Calculations on Hf on In's site next to interstitial F in bixbyite In2O3 (Ia-3) (charge +1, spin 1/2, on the In site with 6 O at a mean 2.19 Å, about C1 symmetry, nucleus: In with 6 O at 2.11 to 2.24 Å, 4.61 Å from the atom with the most spin) with r2SCAN on HSE06 geometries (remark: a lower, rearranged state exists) yield a C_Q(¹¹⁵In) of 103 MHz and an atomic spin population (Voronoi partitioning) of 0.001 electrons.